{"compound": "titanium vanadium nitride (TiV2N)", "space_group": "No. 129", "method": "DFT-r2SCAN", "density of states within about 0.2 eV of the Fermi level [states/eV per atom]": 0.741}
{"compound": "HfGe2", "space_group": "P6222", "system": "(0001) surface, 7.0 Å film", "method": "DFT-HSE06", "remark": "doubtful", "density of states within about 0.2 eV of the Fermi level [states/eV per atom]": 0.506}
{"compound": "Y5IrZn4", "space_group": "P4/mmm", "system": "(110) surface, 9.9 Å film", "method": "r²SCAN+SOC", "density of states within about 0.2 eV of the Fermi level [states/eV per atom]": 0.763}
{"compound": "Au6CuAl2", "space_group": "Fmmm", "system": "(001) surface, 12.4 Å film", "method": "BEEF-vdW", "remark": "doubtful", "density of states within about 0.2 eV of the Fermi level [states/eV per atom]": 0.325}
{"compound": "Ag-Ga-Al compound Ag2GaAl4", "space_group": "No. 166", "system": "(11-20)-oriented surface, 6.0-Å-thick slab", "method": "MS-PBEl", "density of states within about 0.2 eV of the Fermi level [states/eV per atom]": 0.303}
{"compound": "TaRuCoGa", "space_group": "F-43m", "system": "(110) surface, 8.5 Å film", "method": "AM05", "density of states within about 0.2 eV of the Fermi level [states/eV per atom]": 0.539, "largest spin moment on one atom [μB]": 0.001}
{"compound": "Nb3CN2 (10-10)", "space_group": "No. 189", "system": "8.9-Å-thick slab", "method": "DFT-r2SCAN", "density of states within about 0.2 eV of the Fermi level [states/eV per atom]": 0.489}
{"compound": "Mo-Ag compound Mo5Ag", "space_group": "No. 12", "system": "(110)-oriented surface, 7.7-Å-thick slab", "method": "r²SCAN+SOC", "density of states within about 0.2 eV of the Fermi level [states/eV per atom]": 0.810}
{"compound": "Co-Cu-Al compound Co2CuAl3", "space_group": "No. 123", "system": "(101)-oriented surface, 8.1-Å-thick slab", "method": "DFT-r2SCAN", "remark": "doubtful: the cells may be in different spin or electronic states, so their differences needn't come from the stated change", "density of states within about 0.2 eV of the Fermi level [states/eV per atom]": 0.325}
{"compound": "hafnium tungsten titanium oxide (Hf2WTiO8)", "space_group": "No. 71", "system": "(010)-oriented surface, 10.0-Å-thick slab", "method": "DFT-r2SCAN", "density of states within about 0.2 eV of the Fermi level [states/eV per atom]": 0.138}
{"compound": "CSi7", "space_group": "C2/m", "method": "MS-B86bl", "density of states within about 0.2 eV of the Fermi level [states/eV per atom]": 0.376}
{"compound": "iridium tin telluride (IrSnTe4)", "space_group": "No. 12", "system": "(010)-oriented surface, 8.2-Å-thick slab", "method": "MS-PBEl", "density of states within about 0.2 eV of the Fermi level [states/eV per atom]": 0.515}